DFT results

compound & symmetry & system & method & electron affinity (EA) [eV] & lab value \\
\hline
CdZnS2 & Pna21, #33 & (100) face, 10.2 Å thick film & hybrid DFT (HSE06) & 3.77 & - \\
TiNiGe & - & (110)-cut slab, ca. 8 Å thick, in the ordered crystal's own setting & optB86b-vdW & 4.22 & - \\
MgCuP & F-43m, #216 & (110) face, 10.2 Å thick film & DFT (r2SCAN) & 3.18 & - \\
TcP3 & Pnma, #62 & (010) face, 4.6 Å thick film & hybrid DFT (HSE06) & 3.96 & - \\
CuBSe2 & Pna21, #33 & (010) face, 3.7 Å thick film & DFT (r2SCAN) & 3.76 & - \\
monoclinic HfO2 & P21/c & (100) surface, 10.0 Å film & DFT (PBEsol) & 3.65 & HfO2 (phase not stated): electron affinity = 2.5 eV \\
CaCdI4 & C2/m, #12 & free-standing 2D crystal, 1L & DFT-LDA & 4.23 & - \\
MnAs2F12 & P-1, #2 & free-standing 2D crystal, thickness of 2 layers & HSEsol & 5.02 & - \\